Hf4ZrN6 (No. 63) by r²SCAN => ratio of the second-greatest to the greatest of the three principal plasma energies 0.66, share of sunlight that a flat surface absorbs 58 %, transmittance of daylight through a film 10 nm thick 73 %, plasmonic quality −ε1/ε2 at 633 nm 0.00, reflectance at 633 nm 27 %, contrast of the reflectance between polarisations at 633 nm 10 points
ScHO (No. 216) by an optimally tuned hybrid (PBE-based) => computed excess of the least direct gap over the band gap, by the optimally tuned hybrid 0.73 eV, tuned share of exact exchange at short range 36.2 %, spread of the Wannier function that it's tuned on 1.38 Å²
Li3Cd2SiAs (No. 115) by r²SCAN => magnetic moment 0.0 μB per atom
KAuAl2Se4 (No. 142), temperature: 300 by Boltzmann equation in PET-MAD, on a structure that the potential relaxed and DFT didn't => mean lattice thermal conductivity at 300 K by the Boltzmann equation in a learned potential 0.64 W/(m K), lattice thermal conductivity in its best direction at 300 K by the Boltzmann equation in a learned potential 0.80 W/(m K), lattice thermal conductivity in its worst direction at 300 K by the Boltzmann equation in a learned potential 0.56 W/(m K), ratio of the best direction's lattice thermal conductivity to the worst's at 300 K by the Boltzmann equation in a learned potential 1.42, mean lattice thermal conductivity with one isotope of each element at 300 K by the Boltzmann equation in a learned potential 0.65 W/(m K), mean width of the phonons, as a share of their frequency, at 300 K by the Boltzmann equation in a learned potential 2.99 %